a shorted capacitor of tetragonal (P4mm) PbZr0.5Ti0.5O3 (001) between O-ended RuO2(101) electrodes, 11 cation planes thick, ending in (Zr,Ti)O2, ordered alloy, rutile RuO2 strained to fit the film, abrupt single-domain model
functional: spin-polarized r2SCAN+rVV10 on geometries relaxed without spin
remark: the same calculation in r2SCAN+rVV10 missed its lab check; the electrode is strained by up to 5.5%; an electrode reconstructed; sensitive to spin; includes any change in the interface's bonding
change in the electron barrier on polarization switching (pointing away from the electrode minus toward it): 1.28 eV

TS1 for aqueous HCl cleavage of the Ti-N bond in TiF₃-NH₂, a cluster for the oxidised Ti nitride surface, 3 further explicit waters, etchant at 1 mol/L, its parts already together, a path on which the metal first binds the new group; at this point: Ti-Cl forms and H transfer
functional: B3LYP-D4/C-PCM
Ti-N distance (bond to the leaving group): 2.190 Å
magnitude of the imaginary frequency: 91 cm-1
Ti-Cl distance (forming bond): 3.234 Å
angle between the forming bond and the bond to the leaving group: 78 degrees

Al(N(CH3)2)3 adsorbed on Al/Cu-terminated η2-CuAl(001) (axes b < c < a)
functional: r2SCAN+rVV10//rev-vdW-DF2
remark: the same calculation in rev-vdW-DF2 missed its lab check on binding energies
harmonic free energy of adsorption at 10 Pa (200 °C): -1.79 eV
harmonic free energy of adsorption at 10 Pa (300 °C): -1.48 eV
harmonic free energy of adsorption at 10 Pa (400 °C): -1.18 eV

PZT 50/50 [R3m], Nb-for-Pb substitution (Nb_Pb), on the 3a site with 9 O neighbours at a mean 2.77 Å
functional: HSE
remark: a lower state may be missing; less sure for a partly filled d or f shell; the host's gap is unsure
transition level above valence band (+3/+2): 2.43 eV
transition level below conduction band (+3/+2): 1.48 eV

C [Fd-3m], As on C's site next to Be on C's site, charge 0, spin 1/2, about C3v symmetry
functional: DD-PBE0 on HSE06 geometries
net spin on all the As atoms: 0.22 electrons
net spin on all the Be atoms: 0.13 electrons
net spin on all the C atoms: 0.65 electrons

hydroxylated (1̄11) facet of m-HfO₂ bearing 2.3 terminal and 2.3 bridging OH groups plus 2.3 adsorbed H₂O per nm², C atom (bonded to 3 H and C) of intact adsorbed EtOH, coverage 0.76 per nm²
functional: PBEsol ΔSCF on r2SCAN+rVV10 geometries
remark: not checked against measurements
core-level C 1s binding-energy shift (relative to C bonded to 3 H and C in gaseous EtOH): -0.17 eV

the intermediate in the aqueous cleavage of the In-P bond of In(OH)2(H2O)-PH2 (a cluster model of InP) by water, no further explicit waters, etchant at 1 mol/L, hydrolysis; at this point: with the bond whole and no new group other than water on the metal
functional: ωB97M-V/SMD//B3LYP-D4
In-P Wiberg bond order (bond to the leaving group): 0.44
intrinsic atomic orbital charge on the central In: 1.48 e
intrinsic atomic orbital charge on the leaving P: 0.20 e

the aqueous cleavage of the Ta-O bond of TaO(OH)2-OTaO(OH)2 (a cluster model of Ta2O5) by Cl⁻, 3 further explicit waters, etchant at 1 mol/L, an alternative to the lowest path found, a path on which the metal first binds the new group
functional: PBE0-D3(BJ)/SMD//B3LYP-D4
remark: this method missed its lab check; the metal has fewer neighbors than in many solids, so may react far more easily than its film; the metal may hold too few waters; ωB97M-V's barriers on metals are below measured ones; forms with a further bridge, which can be much lower, were left out
Gibbs energy barrier at 25 °C (largest rise from the reactants or any minimum reached first): 60.7 kJ/mol

the gas-phase protolysis TiF4 + PH3 → Ti(PH2)F3 + HF
functional: PW6B95-D3(BJ)//ωB97X-D3(BJ)
remark: the same calculation in ωB97M-V missed its lab check on transition metals' reaction enthalpies
reaction enthalpy at 298 K: 143.6 kJ/mol

clean Cu(111), Cl atom (bonded to 3 Cu of the surface) of the adsorbed product of the step AlCl3 → AlCl2* + Cl*, coverage 1.14 per nm²
functional: PBEsol ΔSCF on r2SCAN+rVV10 geometries
remark: its lab check passed, but had no case like this; the product may have lower forms
core-level Cl 2p3/2 binding energy (from the Fermi level, calibrated to one measured line): 198.38 eV

magnesium oxide [Fm3̄m], Cr-for-Mg substitution (Cr_Mg), charge 0, spin 2, about D4h symmetry, nucleus: Cr with 6 O at 2.07 to 2.20 Å, part of the defect and with the most spin
functional: PBEsol on HSE06 geometries
net spin on the atom (in its Voronoi cell): 3.566 electrons

hydroxylated α-Al₂O₃(0001), with 15.3 bridging OH per nm², reaction O-H* + Ti(C5Me5)(OMe)3 → O-Ti(C5Me5)(OMe)2* + MeOH (first ligand exchange), 1.37 nm² cell
functional: RPBE//r2SCAN+rVV10
remark: not checked against measurements
adsorption energy before reaction (negative if bound): 0.61 eV
reaction energy (from the separated reactants to the separated products, at the best site found): 1.62 eV